Computed values

Formula & Space group & Method & Drude plasma energy ħΩ_p [eV] & Fermi velocity v$_F$ (rms) [×10⁵ m/s] & ρ$_0$ × λ [×10⁻¹⁶ Ω m²] & ω$_p$,min [eV] & Maximum Drude plasma frequency [eV] & Resistivity scaling figure of merit ρλ for the best axis [×10⁻¹⁶ Ω m²] \\
\hline
tetragonal Au$_2$HfPt$_5$ & I4/mmm, no. 139 & r²SCAN & 2.81 & 2.93 & 21.3 & 2.62 & 2.89 & 18.8 \\
orthorhombic GaIn$_5$Sn & Imma, no. 74 & r²SCAN & 6.34 & 9.14 & 12.0 & 5.70 & 7.00 & 10.2 \\
orthorhombic InIr$_2$Y$_2$ & Immm, no. 71 & r²SCAN & 3.75 & 4.19 & 15.8 & 2.96 & 4.59 & 11.2 \\
monoclinic CoHfScSi$_2$ & C2/m, no. 12 & r²SCAN & 2.58 & 3.19 & 25.4 & 1.93 & 3.10 & 18.7 \\
monoclinic Bi$_2$CrS$_4$ & C2/m, no. 12 & r²SCAN & 0.60 & 2.14 & 313 & 0.35 & 0.77 & 219 \\
monoclinic Co$_2$Mg$_3$Tb$_4$ & P2/m, no. 10 & r²SCAN & 1.99 & 2.37 & 32.6 & 1.63 & 2.44 & 25.2 \\
orthorhombic BaPd$_5$Si$_2$ & Immm, no. 71 & r²SCAN & 4.03 & 5.17 & 16.6 & 3.34 & 5.02 & 12.0 \\
rhombohedral Ca$_3$N$_8$Nb$_3$Ti & R$\bar{3}$m, no. 166 & r²SCAN & 2.99 & 5.05 & 28.0 & 2.72 & 3.11 & 26.5 \\